Computed values

At the DFT (r2SCAN) level, ZrGeO4 (zirconium orthogermanate) [I-4m2] (remark: doubtful) shows a hole eff. mass (directional harmonic avg.) of 4.726 m_e. At the DFT (PBEsol) level, Sc7InN8 [C2/m] (-1% biaxial strain in the (010) plane) shows a hole eff. mass (directional harmonic avg.) of 0.379 m_e.